DFT results

Ta2Pd (I4/mmm) was studied in PET-OMat-S (machine-learned potential) (remark: without LO-TO splitting), where its maximum zone-center phonon frequency (no LO-TO splitting) equals 161 cm⁻¹. K2HgSnSe4 (potassium mercury tin selenide) (I-42m) was studied in r²SCAN (remark: without LO-TO splitting), where its maximum zone-center phonon frequency (no LO-TO splitting) equals 238 cm⁻¹.